First-principles data

the aqueous cleavage of the Si-F bond of Si(OH)3-F by water (helped by H3PO4), 3 further explicit waters, etchant at 1 mol/L, associative path
functional: ωB97M-V/C-PCM//B3LYP-D4
remark: this method missed its lab check
effective activation Gibbs energy at 25 °C (maximum rise above the lowest preceding minimum, reactants included): 79.7 kJ/mol
log10 of the per-bond transition state theory rate in s⁻¹ at 25 °C in 1 M etchant: -1.2

m-hafnia, molybdenum atom occupying a hafnium lattice site, total magnetic moment 1 μB for q = -3 and 0 μB for q = -4, metastable configuration at q = -3
functional: HISS
remark: one charge is never the lowest (negative U)
mass-weighted displacement ΔQ between charge states -3 and -4: 3.12 amu^½ Å
maximum atomic displacement between charge states -3 and -4: 0.21 angstrom

m-zirconium dioxide, carbon at an interstitial site, charge +3, spin 1/2, about C1 symmetry, nucleus: O with 1 C at 1.35 Å and 3 Zr at 2.25 to 2.43 Å, 1.35 Å from the atom with the most spin
functional: DD-PBE0 on HSE06 geometries
remark: this charge is never the stable one
a_iso(¹⁷O): -25.2 MHz
¹⁷O axial hyperfine parameter b with A∥ = a + 2b: -16.9 MHz
¹⁷O C_Q: -7.70 MHz
Voronoi spin population of the atom: 0.094 electrons

amorphous InGaZnO4 (cooled at 270 K/ps), O atom (bonded to 2 Ga and 1 Zn; 2.20 Å from the defect) at interstitial H (charge -1; as a hydroxyl; nearest metals Zn at 2.4 Å, Zn at 2.5 Å, In at 2.7 Å, In at 2.8 Å and Ga at 3.2 Å)
functional: HSE06 on r2SCAN geometries
remark: such values missed their lab check; a learned potential made the glass; metals trap two of the electrons, and in HSE06 such forms are almost never as stable as charge +1
NQCC C_Q for ¹⁷O: -4.97 MHz

c-silicon, substitutional boron impurity, -1 charge state, excluding phonon scattering by free carriers
functional: r2SCAN + T-matrix and Boltzmann transport
remark: this method missed its lab check on dopants that give free carriers
defect density required to reduce the lattice thermal conductivity by 10% at 300 K: 3.1e+19 cm^-3
defect density required to reduce the lattice thermal conductivity by 50% at 300 K: 7.3e+20 cm^-3

peroxide defect formed by hole self-trapping (charge state +2) in amorphous In-Ga-Zn-O (In:Ga:Zn = 2:1:3), within a few angstroms of a valence-band-edge oxygen atom, originally with zinc neighbors at 2.00, 2.00 and 2.05 Å and one indium at 2.14 Å
functional: r2SCAN
remark: a learned potential made the glass; not checked against measurements, and a related check on crystals missed; one site in one model; the holes would rather be in the valence band
(0/+2) CTL below the CBM: 1.25 eV
(0/+2) CTL above the VBM: -0.11 eV

gaseous Ta(NH2)5⁺, doublet, cation of: pentaamidotantalum
functional: ωB97X-D3(BJ)
net atomic charge of tantalum in the Hirshfeld scheme: 0.82 e
minimum Hirshfeld charge of any NH2 ligand: -0.05 e
most positive Hirshfeld partial charge on a single amido (NH₂) ligand: 0.26 e
Hirshfeld spin population on the Ta atom: -0.01
lowest integrated Hirshfeld spin density on an amido (NH2) ligand: 0.00
maximum Hirshfeld spin population on a single amido ligand: 0.88

amorphous Al2O3 with 7.2 OH per nm², reaction [C5H7O2]* + WCl5 → Cl* + [C5H7O2]WCl4* at a full inhibitor layer of acetylacetone (enol) (bound by Hacac + OH* → C5H7O2* + H2O; 3.6 per nm²), less one molecule per cell,, 1.11 nm² cell
functional: optB88-vdW//r2SCAN+rVV10
remark: not checked against measurements; a surface atom is drawn up, over an unknown barrier; from a constrained structure, not a true saddle; one patch of a glass that a learned potential made; the slab has a lower form
apparent activation energy relative to the separated reactants: -0.90 eV
barrier height measured from the adsorbed state: 0.37 eV